DFT results

MgTe in P4$_2$/mnm, #136, at p = 1.5 GPa; r2SCAN; ε$_∞$ (isotropic average) 4.794; directionally averaged long-wavelength refractive index 2.190; extraordinary minus ordinary refractive index 0.000
YScO$_3$ in R3c, #161; PBEsol; ε$_∞$ (isotropic average) 4.564; directionally averaged long-wavelength refractive index 2.136; extraordinary minus ordinary refractive index -0.068
Na$_2$In$_3$Br$_4$Cl in C2/m, #12; r2SCAN; ε$_∞$ (isotropic average) 4.522; directionally averaged long-wavelength refractive index 2.127
Sr4TiSnO8 in C2/m; SG4; ε$_∞$ (isotropic average) 4.392; directionally averaged long-wavelength refractive index 2.096
Ba$_3$SiSe$_4$O in R3m, #160; r2SCAN; ε$_∞$ (isotropic average) 4.718; directionally averaged long-wavelength refractive index 2.172; extraordinary minus ordinary refractive index -0.196
AlIn2GaO4F4 in Cm; r2SCAN; ε$_∞$ (isotropic average) 2.892; directionally averaged long-wavelength refractive index 1.701
NaHF$_2$ in Pnnm, #58; r2SCAN; ε$_∞$ (isotropic average) 1.740; directionally averaged long-wavelength refractive index 1.319 [experimental value: NaHF2 (R-3m): refractive index = 1.26 (at 589 nm, middle principal value)]
Sc$_2$PbTiO$_6$ in R3, #146; SOGGA; ε$_∞$ (isotropic average) 6.241; directionally averaged long-wavelength refractive index 2.498; extraordinary minus ordinary refractive index -0.087
TiO$_2$ in Fd-3m, #227; r2SCAN; ε$_∞$ (isotropic average) 2.985; directionally averaged long-wavelength refractive index 1.728; extraordinary minus ordinary refractive index 0.000 [experimental value: TiO2 (anatase, I41/amd): refractive index = 2.49; TiO2 (rutile, P42/mnm): electronic permittivity = 7, size of the birefringence = 0.287 (mean value)]
CsKRb$_2$Br$_4$F$_4$ in Amm2, #38; GAM; ε$_∞$ (isotropic average) 2.758; directionally averaged long-wavelength refractive index 1.661
Ga2SiSe in I-42d, -1% biaxial strain in the (100) plane; PBEsol (remark: doubtful); ε$_∞$ (isotropic average) 13.17; directionally averaged long-wavelength refractive index 3.629
CsSrInBr$_6$ in P312, #149; PBEsol+D3(BJ); ε$_∞$ (isotropic average) 2.837; directionally averaged long-wavelength refractive index 1.684; extraordinary minus ordinary refractive index -0.092
MoW3N8 in P-6m2; r2SCAN; ε$_∞$ (isotropic average) 13.60; directionally averaged long-wavelength refractive index 3.688
Rb$_2$PtSe$_2$ in Immm, #71; r2SCAN; ε$_∞$ (isotropic average) 5.360; directionally averaged long-wavelength refractive index 2.315
Rb2NbSeBr3Cl2 in Fmm2; PBEsol (remark: doubtful); ε$_∞$ (isotropic average) 4.188; directionally averaged long-wavelength refractive index 2.046
CsC4N3 in P-1; PBEsol; ε$_∞$ (isotropic average) 2.232; directionally averaged long-wavelength refractive index 1.494
Rb2I2BrCl in P-1, 2 + 2 superlattice; PBEsol; ε$_∞$ (isotropic average) 3.463; directionally averaged long-wavelength refractive index 1.861
β-Ga2O3 in C2/m; r2SCAN+D3(BJ)-ATM; ε$_∞$ (isotropic average) 3.773; directionally averaged long-wavelength refractive index 1.942 [experimental value: electronic permittivity = 3.6 (β), refractive index = 1.93]
AlN in Fm-3m, #225; PBEsol; ε$_∞$ (isotropic average) 5.154; κ$_l$,avg (300 K) 77.72 W/(m·K); isotropic average of the lattice thermal conductivity tensor at 300 K in the absence of isotopic disorder 77.79 W/(m·K); directionally averaged long-wavelength refractive index 2.270; extraordinary minus ordinary refractive index 0.000 [experimental value: AlN (P63mc): electronic permittivity = 4.6, thermal conductivity = 180 W/(m K) (ceramic, sintered); AlN (wurtzite, P63mc): refractive index = 2.15 (300 K, infrared)]
LiCuAl$_2$S$_4$ in I-4, #82; r2SCAN+D4; ε$_∞$ (isotropic average) 4.971; directionally averaged long-wavelength refractive index 2.229; extraordinary minus ordinary refractive index -0.026
SrSbBiO$_6$ in P312, #149, ε_[11-20] = +3%, uniaxial; LDA; ε$_∞$ (isotropic average) 3.988; directionally averaged long-wavelength refractive index 1.997
ZnAl$_2$SnN$_4$ in Pm, #6; PBEsol (remark: doubtful); ε$_∞$ (isotropic average) 6.128; directionally averaged long-wavelength refractive index 2.475
MgSiAsP in I2$_1$2$_1$2$_1$, #24; PBEsol (remark: doubtful); ε$_∞$ (isotropic average) 9.559; directionally averaged long-wavelength refractive index 3.092
Zn$_2$PtO$_4$ in Cmmm, #65; LDA (remark: doubtful); ε$_∞$ (isotropic average) 5.453; directionally averaged long-wavelength refractive index 2.335